Formula & Symmetry & System & Functional & Remark & Result \\
\hline
hexagonal RuO$_{3}$ (ruthenium trioxide) & No. 182 & substitutional S impurity at the O site (S$_{\mathrm{O}}$), 1 in 18 & r2SCAN+rVV10 & - & electronic density of states near the Fermi level (within about 0.4 eV) 0.484 states/eV per atom \\
Hf2Zr3C2N3 & R3m & - & r2SCAN & doubtful & electronic density of states near the Fermi level (within about 0.4 eV) 0.210 states/eV per atom \\
(010)-oriented triclinic ordered Cd$_{0.6}$Hg$_{0.4}$S$_{0.2}$Te$_{0.8}$ surface & No. 1 & 4.5 Å film & PBEsol & - & IP 5.32 eV \\
(110)-oriented monoclinic Sc$_{2}$W$_{2}$C$_{3}$ surface & No. 12 & 9.1 Å film & HSE06 & - & WF 2.79 eV \\
tetragonal MgCN$_{2}$ (magnesium cyanamide) & No. 122 & - & PET-OMat-S (machine-learned potential) & - & V/N 14.3 Å^3/atom \\
BaCa6Mg2 & P4/mmm & neutral Mg vacancy, 36-atom cell & HSE06 & - & electronic density of states near the Fermi level (within about 0.4 eV) 0.945 states/eV per atom \\
(110)-oriented tetragonal RhNi$_{4}$Al$_{5}$ surface & No. 123 & 8.2 Å film & vdW-DF3-opt2 & doubtful: it includes the strain energy of another functional's geometry & E$_{surf}$ 1.83 J/m2 \\
orthorhombic ordered In$_{0.375}$Ga$_{0.625}$P$_{0.25}$Sb$_{0.75}$ & No. 25 & substitutional S impurity at the P site (S$_{\mathrm{P}}$) (next to 2 Ga and 2 In), 1 in 4 & HSE06 & doubtful: it includes the strain energy of another functional's geometry & ΔE$_{sub}$ 0.07 eV \\
tetragonal Rh$_{4}$Cu & No. 87 & - & r2SCAN & - & V/N 13.4 Å^3/atom \\
SrCaTe4 & P4/nbm & (100) surface, 10.3 Å film & MACE-MPA-0 (machine-learned potential) & - & E$_{surf}$ 0.36 J/m2 \\
4H-niobium diselenide & - & substitutional Zn impurity at the Nb site (Zn$_{\mathrm{Nb}}$) (site 1 of 3), 25% Zn & HSE06+D3(BJ) & - & electronic density of states near the Fermi level (within about 0.4 eV) 0.510 states/eV per atom \\
tetragonal ordered RbNa$_{0.5}$Li$_{0.5}$Te & No. 115 & substitutional Sb impurity at the Te site (Sb$_{\mathrm{Te}}$), 1 in 8 & DD-RSH-CAM & - & calculated highest occupied to lowest unoccupied eigenvalue gap 1.477 eV; net spin magnetization integrated over the cell 1 μB; maximum atom-resolved spin moment 0.490 μB \\
monoclinic Ba$_{3}$CuIn & No. 12 & - & PET-OMAD-S (machine-learned potential) & - & ΔE$_{f}$ -0.13 eV atom⁻¹ \\
cubic CaLaZnIn & No. 216 & - & PBEsol & - & V/N 26.8 Å^3/atom \\
Sr3Pd2As3 & P21/m & neutral Sr vacancy (9-fold site), 32-atom cell & r2SCAN & - & mean radial displacement of the defect's first coordination shell (positive outward) -0.044 Å; max. displacement of host atoms 0.225 Å \\
monoclinic Na$_{2}$Li$_{2}$ZrO$_{4}$ & No. 12 & neutral native Li interstitial (Li$_{\mathrm{i}}$), 27-atom cell & r2SCAN & doubtful: two programs disagree under PBEsol & calculated largest gap near E$_{F}$ 3.144 eV \\